DFT results

r²SCAN run on IrFeNbMg in F-43m finished: largest local spin moment inside an integration sphere = 2.53 Bohr magnetons
r2SCAN+U run on CoCu2LaBa2O7 in Pmmm finished: largest local spin moment inside an integration sphere = 1.72 Bohr magnetons
r²SCAN run on AlRuCoTa in F-43m finished: largest local spin moment inside an integration sphere = 1.35 Bohr magnetons
r²SCAN run on AlMn4Ge in Pmc2_1 finished: largest local spin moment inside an integration sphere = 3.63 Bohr magnetons, avg. spin splitting (VBM − 1 eV to VBM) = 0.055 eV, splitting between spin-up and spin-down bands averaged over the bottom 1 eV of empty states = 0.052 eV, maximal spin polarization P of the charge current = 37 %
r2SCAN+U run on CaNi2O4 in C2/c finished: largest local spin moment inside an integration sphere = 1.00 Bohr magnetons, avg. spin splitting (VBM − 1 eV to VBM) = 0.071 eV, splitting between spin-up and spin-down bands averaged over the bottom 1 eV of empty states = 0.086 eV, total energy of the lowest non-AM ordering minus that of the lowest AM ordering = 1.4 meV per magnetic atom
r²SCAN run on Ti9InGa2 in P4/mmm finished: largest local spin moment inside an integration sphere = 0.57 Bohr magnetons, total energy of the lowest non-AM ordering minus that of the lowest AM ordering = -5.3 meV per magnetic atom
r2SCAN+U+rVV10 run on IrNiTlCl6 in P312 finished: largest local spin moment inside an integration sphere = 1.67 Bohr magnetons
r2SCAN+U run on MnCa2SbO6 in P2_1/m finished: largest local spin moment inside an integration sphere = 3.40 Bohr magnetons, total energy of the lowest non-AM ordering minus that of the lowest AM ordering = -6.7 meV per magnetic atom
r²SCAN run on Ir2CaO6 in Pnma finished: largest local spin moment inside an integration sphere = 0.58 Bohr magnetons, total energy of the lowest non-AM ordering minus that of the lowest AM ordering = -6.6 meV per magnetic atom
r2SCAN+U+rVV10 run on C2H6FeO6 in P2_1/c finished: largest local spin moment inside an integration sphere = 3.49 Bohr magnetons, avg. spin splitting (VBM − 1 eV to VBM) = 0.001 eV, splitting between spin-up and spin-down bands averaged over the bottom 1 eV of empty states = 0.021 eV, total energy of the lowest non-AM ordering minus that of the lowest AM ordering = 0.1 meV per magnetic atom
r2SCAN+U run on CoNiAgF6 in C2/c finished: largest local spin moment inside an integration sphere = 3.09 Bohr magnetons
r2SCAN+U+rVV10 run on NaTl3Mn2Cl8 in P-3m1 finished: largest local spin moment inside an integration sphere = 4.27 Bohr magnetons
r2SCAN+rVV10 run on ULaSr2S6 in P2_1/c finished: largest local spin moment inside an integration sphere = 1.18 Bohr magnetons, total energy of the lowest non-AM ordering minus that of the lowest AM ordering = -1.1 meV per magnetic atom
r²SCAN run on Fe3AsN in I4/mcm finished: largest local spin moment inside an integration sphere = 2.77 Bohr magnetons, total energy of the lowest non-AM ordering minus that of the lowest AM ordering = -45 meV per magnetic atom
r²SCAN run on Gd2B3C2 in Cmmm finished: largest local spin moment inside an integration sphere = 6.99 Bohr magnetons
r2SCAN+U run on RuFeLaSrO6 in Pc finished: largest local spin moment inside an integration sphere = 3.89 Bohr magnetons, total energy of the lowest non-AM ordering minus that of the lowest AM ordering = -41 meV per magnetic atom